thermal ALD of Mo on Mo(110) using Mo(CH2CHCHCH2)3 and O2, doses: 10 Pa for 2 s then 100 Pa for 10 s, with 5 s purges by a mean-field microkinetic model on rev-vdW-DF2 (worse than guessing on published processes) (remark: this model missed its lab check; depends on steps whose barriers are unknown; the precursor already loosens a ligand as it lands; the model has no sink for the precursor's carbon, so any that stays limits growth; saturation is unsure, as dense layers rebuild the surface; self-limited growth) -> net Mo atom uptake per ALD cycle at 400 °C 1.7 atoms/nm²